With HSE06+D3(BJ), we obtain for trigonal InSnO₃ (#162) (remark: without LO-TO splitting) a highest phonon wavenumber at q = 0 (without LO–TO splitting) of 743 cm⁻¹. Calculations on orthorhombic TaCr₂N (#65) with HSE06 yield a volume of 11 Å^3/atom. With PBEsol, we obtain for ScAuAg2 (I4/mmm) an average DOS within approximately ±0.2 eV of the Fermi level of 0.394 states/eV per atom, a mean Fermi velocity ⟨v_F⟩ of 5.422 10⁵ m/s, a G_H of 45.47 GPa, a Young's modulus (Voigt–Reuss–Hill average) of 121.4 GPa, an elastic stiffness coefficient c11 of 161.8 GPa and an elastic stiffness coefficient c12 of 109.4 GPa. With PET-MAD-S 1.6 (machine-learned potential), we obtain for trigonal Cd₃ZnS₂Te₂ (#156) (external pressure of 6 GPa) a volume of 26 Å^3/atom. With PET-OMat-S+D3(BJ) (machine-learned potential), we obtain for monoclinic MgV₂I₆ (#12) a volume of 31 Å^3/atom. With PBEsol, we obtain for tetragonal MgSc₃Mn₂ (#123) (keeping the MgSc₃Ru₂ lattice) (remark: without LO-TO splitting) a highest phonon wavenumber at q = 0 (without LO–TO splitting) of 254 cm⁻¹. Calculations on tetragonal Ba₂MgO₂I₂ (#139) with r2SCAN yield an ε(0) of 9. Calculations on tetragonal ordered Ag₂Te₀.₅Se₂.₅ (#87) with r2SCAN yield an average DOS within approximately ±0.2 eV of the Fermi level of 0.485 states/eV per atom, a G_H of 23.20 GPa, a Young's modulus (Voigt–Reuss–Hill average) of 62.58 GPa, an elastic stiffness coefficient c11 of 102.1 GPa, an elastic stiffness coefficient c12 of 47.30 GPa and an elastic stiffness coefficient c13 of 47.11 GPa.